First-principles data

Within r2SCAN meta-GGA, Bi on Ru's site in amorphous Ru50Zr50 (mean over sites) (remark: a learned potential made the glass) is found to have a Bader charge of Bi of -0.82 e, a Bader volume of Bi of 25.5 Å³, a magnetic moment of Bi of 0 μB and a distance from Bi to its nearest atom of 2.76 Å.
Within DFT (PBEsol), brittle cleavage along a (0001) sheet of Bi solutes occupying Co lattice sites in Co (P6_3/mmc) (Bi at the cleaved surface after relaxation, Bi areal density 4.78 nm⁻², i.e. 1 per 4 in-plane primitive cells, uncharged cell, interlayer spacing 1.98 Å at the cut) is found to have a Bader charge of Bi of 0.17 e, a shortest Bi-Co distance of 2.725 Å, a height of Bi above the outermost host atom of 1.18 Å and a magnetic moment of Bi of 0.03 μB.